Simulation summary

Within PET-OMat-S+D3(BJ) (machine-learned potential), a (10-10)-oriented surface of Ag1 Cl6 Rb2 Rh1 in #164 (12.0 Å thick film) is found to have a surface energy σ of 0.20 J/m2.
Pd4Ni5 in I4/mmm was studied in DFT (PBEsol), where its bulk modulus B equals 213 GPa.
Within DFT (PBEsol), a neutral Y vacancy (5-fold site) in C2 Fe1 Y2 in #12 (30-atom supercell) is found to have a N(E) within ~0.4 eV of EF of 0.608 states/eV per atom, a spin polarisation in the vicinity of the Fermi level of 7.18 %, a cell spin magnetic moment of 2.732 Bohr magnetons and a largest on-site spin moment of 0.729 Bohr magnetons.
Cs3 Ho1 Se6 Y2 in #12 was studied in DFT (PBEsol), where its mean separation ⟨d⟩ between holmium and its 6 closest neighbors equals 2.862 Å and its mean separation ⟨d⟩ between yttrium and its 6 closest neighbors equals 2.868 Å.
B19 VPt was studied in HSE06 hybrid DFT, where its N(E) within ~0.4 eV of EF equals 0.769 states/eV per atom.
A neutral Ta vacancy (site 3 of 3) in Ta3Nb2TiC6 in P1 (24-atom cell, from the pure elements) was studied in r2SCAN meta-GGA, where its formation enthalpy equals 5.39 eV.
A Se-for-Zn substitution in ilmenite-type zinc metagermanate (on 1 of 8 sublattice sites) was studied in HSE06 hybrid DFT, where its ΔE_sub equals 5.73 eV.
The (010) surface of Hf2TaMoSi2 in Pmc21 (16.5 Å film) was studied in HISS, where its calculated band gap Eg equals 0.00 eV.
Cd1 Sb2 in #164 was studied in vdW-DF3-opt1, where its N(E) within ~0.2 eV of EF equals 0.427 states/eV per atom.
Within DFT (PBEsol), a (11-20)-oriented surface of Hg1 P1 Sb1 in #156 (7.7 Å thick film) is found to have a surface energy σ of 0.38 J/m2.
Ca2 N1 Sb1 Zn1 in #11 was studied in DFT (PBEsol), where its formation energy from the elements equals -0.82 eV per atom.
Within TASK, a neutral Rh vacancy (next to 10 Rh and 2 Ru) in RuRh7 in Fm-3m (32-atom cell) is found to have a N(E) within ~0.4 eV of EF of 1.278 states/eV per atom.